{"compound": "V2AlC", "space_group": "P63/mmc", "system": "Cl migration by the interstitial mechanism, at the highest saddle for diffusion within the (001) plane, Cl next to 3 V and 3 Al and 1 C", "method": "DFT (r2SCAN)", "remark": "rough, from a coarse k-mesh", "V_rel [Å3]": 16.8}
{"compound": "alpha-Al2O3", "space_group": "#167", "system": "substitutional zirconium on the aluminum site (Zr(Al)), net spin 0 μB at charge +1 and 1 μB at charge 0", "method": "HISS", "remark": "this method missed its lab check", "(0/+1) donor level above the valence band [eV]": 6.72, "(0/+1) donor level below the conduction band [eV]": 2.73}
{"compound": "Ge(100)-(2×1):H,OH (one OH and one H per dimer, every OH on the same side of the row) after substituting Cl for 1.6 OH per nm²", "system": "reaction OH(surface) + HCl(g) → Cl(surface) + H2O(g), 1.28 nm² cell", "method": "RPBE//r2SCAN+rVV10", "remark": "r2SCAN+rVV10 missed its lab check on metals", "mean differential reaction energy over the range from zero to this coverage [eV]": -0.59, "mean energy of reaction for raising the coverage from 0.8 per nm² to this value [eV]": -0.62}
{"compound": "(0001)-oriented β-Si3N4 covered by OH and NH species at respective areal densities of 6.0 and 6.0 per nm²", "system": "etch step (*N)2(*NH)SiF + HF(g) → (*N)2SiF2···*NH2 (HF adding across the Si-N back bond (to *NH), with a neighbouring group of the surface as the proton's relay), 1.50 nm² cell", "method": "HSE06-D3(BJ)//r2SCAN+rVV10 with a CCSD(T) cluster correction", "remark": "not checked against measurements; the surface is metastable, as it has a lower form", "adsorption energy E_ads before reaction (negative = exothermic) [eV]": -0.56}